First-principles data

HSE06 ΔSCF on r2SCAN+rVV10 geometries predicts that a Hf atom (bonded to 4 N, and to O of the surface) of intact adsorbed Hf(NEt2)4 on hydroxylated monoclinic HfO2(-111), with 2.3 terminal OH and 2.3 bridging OH per nm² (coverage 0.57 per nm²) (remark: its lab check passed, but had no case like this; its calibration, in a metal, may not carry over; at best metastable, as a reacted form is lower; less sure for a transition metal in a compound) has a BE(Hf 4f7/2) relative to E_vac of the surface prior to adsorption (single-line experimental calibration) of 19.87 eV.

r2SCAN ΔSCF on r2SCAN+rVV10 geometries predicts that a Hf atom (in a molecule with no bond to the surface; bonded to 3 N and 5 C) of intact adsorbed HfCp(NMe2)3 on (0001) surface of β-Si3N4 with NH2 and NH coverages of 6.0 and 6.0 nm⁻² (coverage 0.67 × 10¹⁴ cm⁻²) (remark: its lab check passed, but had no case like this; its calibration, in a metal, may not carry over; less sure for a transition metal in a compound) has a BE(Hf 4f7/2) relative to E_vac of the surface prior to adsorption (single-line experimental calibration) of 19.75 eV.

PBEsol ΔSCF on r2SCAN+rVV10 geometries predicts that a Hf atom (in C7H17HfN2O2; bonded to 2 N and 2 O, and to 2 O of the surface) of the adsorbed product of the step O-Hf(NEtMe)3* + HCOOH → O-Hf(NEtMe)2(O2CH)* + HNEtMe (earlier: Hf(NEtMe)4 binds at O-H and loses NEtMe as HNEtMe) on (101) surface of α-cristobalite SiO2 with a single-silanol density of 4.9 nm⁻² (coverage 0.61 × 10¹⁴ cm⁻²) (remark: its lab check passed, but had no case like this; its calibration, in a metal, may not carry over; the product may have lower forms; less sure for a transition metal in a compound) has a BE(Hf 4f7/2) relative to E_vac of the surface prior to adsorption (single-line experimental calibration) of 21.51 eV.